DFT results

[DFT-LDA] CaCr2PAs in I4mm: density of states within about 0.2 eV of the Fermi level = 0.936 states/eV per atom, spin polarisation near the Fermi level = 24.85 %, largest spin moment on one atom = 1.187 μB
[LAK] cubic NiPtSi in F-43m, cubic: density of states within about 0.2 eV of the Fermi level = 0.521 states/eV per atom, mean Fermi velocity = 5.526 10⁵ m/s
[DFT-LDA] tetragonal CuRuTaTi in P4mm, tetragonal: density of states within about 0.2 eV of the Fermi level = 0.570 states/eV per atom, mean Fermi velocity = 3.024 10⁵ m/s
[DFT (PBEsol)] trigonal Co2Rh in P-3m1, trigonal, -1% equibiaxial strain in (0001): density of states within about 0.2 eV of the Fermi level = 1.013 states/eV per atom, spin polarisation near the Fermi level = -7.90 %, largest spin moment on one atom = 1.700 μB, energy relative to the unstrained cell = 3.896 meV/atom, mean in-plane stress, positive in tension = -5.761 GPa